Computed values

* BaFeN3 (P-1), neutral N vacancy (site 1 of 3), 30-atom cell: optB88-vdW (remark: doubtful: the average over energy may be far from the value at the Fermi level itself, and can even change the other way) N(E) within ~0.4 eV of EF 0.298 states/eV per atom, spin polarisation near the Fermi level -17.54 %
* Tl3TeO3F3 (R3), In substituting for Tl (next to 3 F and 3 O), 1 in 9: PBEsol substitution energy -0.28 eV
* BaPtNiAl5 (100) surface (Imm2), 4.1 Å film: mBEEF (remark: doubtful: it includes the strain energy of another functional's geometry) E_surf 1.18 J/m²
* CaIrSn (P31m), neutral Ir vacancy (next to 6 Ca and 3 Sn), 27-atom cell, from the pure elements: AM05 (remark: doubtful: it includes the strain energy of another functional's geometry) formation energy 0.22 eV
* Co2Cu2Al (10-11) surface (R-3m), 4.4 Å film: HSE06 (remark: doubtful) work function φ 4.13 eV
* W2ReMo2S6Se4 (Cm): r²SCAN+D3(BJ) mean separation ⟨d⟩ between molybdenum and its 6 closest neighbors 2.475 Å, mean separation ⟨d⟩ between rhenium and its 6 closest neighbors 2.424 Å
* La2SbO2 (I4/mmm), (100) surface, 8.0 Å film: LDA (remark: doubtful: it includes the strain energy of another functional's geometry) E_surf 0.92 J/m²
* Ga3SeS2, Pb on the Ga site (site 4 of 6) in a sheet, 1 in 18: HSE06 calculated widest DOS gap near the Fermi level EF 1.676 eV, calculated HOMO-LUMO gap 0.000 eV